Simulation summary

- one Na adatom on free-standing monolayer 1H-MoS2 with three vacant S columns around one ring, at its adsorption site: r2SCAN+rVV10 shortest Na-S distance 3.13 Å